DFT results

## Ag2SnAsSe4 (space group P1)
HSE results
DOS near E_F (about ±0.4 eV): 0.345 states/eV per atom

## tin gallium oxide (SnGa4O7) (space group Pmn21, orthorhombic), Bi at the Sn position, 1 out of 4
optB88-vdW results
computed largest spacing between adjacent energy levels near the Fermi level: 2.172 eV
computed ε(lowest unoccupied) − ε(highest occupied): 0.000 eV

## mercury rhodium fluoride (HgRhF6) (space group R-3, rhombohedral), neutral vacant Hg site, supercell size: 32 atoms, reference: pure elements
PET-OMat-S (machine-learned potential) results
E_form: 2.45 eV

## orthorhombic lanthanum tantalate, H at the O position (site 3 of 4), 1 out of 16
r²SCAN results
remark: doubtful: it includes the strain energy of another functional's geometry
substitution energy E_sub: 5.38 eV